Calculated properties

r2SCAN gives BP(100) (space group F-43m, #216) (cut across a 1.13 Å interplanar spacing, 18.1 Å slab with P and B terminations on opposite faces, 3.21 × 6.41 Å reconstructed supercell) (remark: may depend on the slab's thickness; on a k-mesh that may miss the band edges) a calculated slab Eg (incl. surface states) of 0.00 eV.